Simulation summary

With HSE06 on r²SCAN geometries, we obtain for an O atom (bonded to 1 In, 1 Ga and 1 Zn; 3.63 Å from the defect) at an O vacancy holding one H (charge +1; as H on metal; the missing O was bonded to 1 In, 1 Ga and 1 Zn; nearest metals In at 1.7 Å, Ga at 2.1 Å, Zn at 2.2 Å, Zn at 2.8 Å and Ga at 3.0 Å) in amorphous InGaZnO4 (cooled at 3 K/ps) (remark: such values missed their lab check; a learned potential made the glass) an electric quadrupole coupling constant C_Q of the O-17 nucleus of 5.14 MHz.